Simulation summary

ordered Cd$_{0.375}$Zn$_{0.625}$O [Amm2] by LDA -> formation energy -1.50 eV per atom
HgMg3S3Te [Cm] by SevenNet-l3i5 (machine-learned potential) -> formation energy -0.97 eV per atom
Ge$_{2}$BiSb$_{3}$Se$_{8}$ [C222] by MACE-MPA-0 (machine-learned potential) -> formation energy -0.18 eV per atom
HfTaNbVO$_{8}$ [Cmm2] by BLYP (remark: doubtful: it includes the strain energy of another functional's geometry) -> formation energy -3.04 eV per atom
MgLa2TiO6 [R-3] by GGA-PBE -> formation energy -3.28 eV per atom
KLiTaNbO6 [C2] by r²SCAN (remark: doubtful: it includes the strain energy of another functional's geometry) -> formation energy -2.77 eV per atom
zincblende Sn$_{0.5}$Ge$_{0.5}$ by LDA+SOC (remark: doubtful: it includes the strain energy of another functional's geometry) -> formation energy 0.03 eV per atom
Cd2AsBr [P3m1, trigonal] by PBE+D3(BJ) -> formation energy -0.31 eV per atom
vanadium cobalt tin germanide VCo$_{6}$Sn$_{2}$Ge$_{4}$ [P6/mmm] by GGA-PBE -> formation energy -0.06 eV per atom
InS [P63/mmc] by PBE+D3(BJ) -> formation energy -0.60 eV per atom; vs experiment: InS (Pnnm): formation enthalpy = -133.9 kJ/mol (298 K)
tungsten tantalum carbide WTaC$_{2}$ [P4/mmm] by revPBE -> formation energy -0.22 eV per atom
MgZnSe2 [P3m1] by GGA-PBE -> formation energy -0.97 eV per atom
Hf$_{3}$WFe$_{8}$ intermetallic [P3m1] by GGA-PBEsol (remark: doubtful: it includes the strain energy of another functional's geometry) -> formation energy -0.24 eV per atom
sodium titanium chloride Na$_{2}$TiCl$_{6}$ [Fm-3m] by LDA -> formation energy -1.81 eV per atom
cesium platinum sulfide CsPt$_{2}$S$_{3}$ [R-3m] by BLYP -> formation energy -0.84 eV per atom
molybdenum tin sulfide MoSnS$_{4}$, two-dimensional crystal by PET-OMat-S (machine-learned potential) -> formation energy -0.41 eV per atom
PbSnO3 [Cmcm] by rev-vdW-DF2 (remark: doubtful: it includes the strain energy of another functional's geometry) -> formation energy -1.64 eV per atom
zirconium vanadium ruthenium silicide Zr$_{2}$VRu$_{3}$Si$_{3}$ [Amm2] by GGA-PBE -> formation energy -0.78 eV per atom
Mg$_{8}$S$_{4}$Se$_{3}$Te [P3m1] by MACE-MPA-0 (machine-learned potential) -> formation energy -1.27 eV per atom
double perovskite barium ferromolybdate [Fm$\bar{3}$m, No. 225] by RPBE -> formation energy -2.11 eV per atom
Ti$_{3}$C$_{2}$Al [P6$_{3}$/mmc] by WC (remark: doubtful: it includes the strain energy of another functional's geometry) -> formation energy -0.88 eV per atom
W$_{3}$Re intermetallic [P4/mmm] by PET-OMat-S (machine-learned potential) -> formation energy 0.04 eV per atom
lanthanum rhodium nickel carbide La$_{2}$Rh$_{3}$Ni$_{2}$C$_{4}$ [Fmmm] by GGA-PBE -> formation energy 0.09 eV per atom
Ga$_{6}$P$_{3}$As$_{2}$Sb [P3m1] by rSCAN -> formation energy -0.40 eV per atom